3R-NbS2, freestanding sheet, 2 ML
functional: r2SCAN+rVV10
energy of cleavage: 0.38 J/m2

1T-TiSe2 [P-3m1], sheet, 3 layers
functional: PBE+D3(BJ)
energy of cleavage: 0.60 J/m2

W2Mo2S5Se3 [Cm, #8], freestanding sheet, 2 ML
functional: PBE+D3(BJ)
energy of cleavage: 0.57 J/m2

Ge2SSe [Pmc2_1, #26], freestanding sheet, 3 ML
functional: rev-vdW-DF2
energy of cleavage: 0.53 J/m2

GeSb2SeTe3 [R3m, #160], freestanding sheet, 1-layer slab
functional: LDA
energy of cleavage: 0.39 J/m2

MoReS2Se2 [Cm], sheet, 2 layers
functional: PBE+D3(BJ)
energy of cleavage: 0.63 J/m2

Hf3ZrSe8 [C2/m], sheet, 1 layer
functional: SevenNet-0+D3(BJ) (machine-learned potential)
energy of cleavage: 0.46 J/m2

Tl2O [R-3m], sheet, 4 layers
functional: PBE+D3(BJ)
energy of cleavage: 0.41 J/m2

1T-HfS2, freestanding sheet, 1-layer slab
functional: PBE+D3(BJ)
energy of cleavage: 0.40 J/m2

TiSSe [P3m1, #156], freestanding sheet, 2 ML
functional: PBE+D3(BJ)
energy of cleavage: 0.56 J/m2

InGaSSe [R3m, #160], freestanding sheet, 4 ML
functional: PET-MAD-S 1.6+D3(BJ) (machine-learned potential)
energy of cleavage: 0.32 J/m2

TaSnSe4 [P2/m, #10], freestanding sheet, 2 ML
functional: PBE+D3(BJ)
energy of cleavage: 0.46 J/m2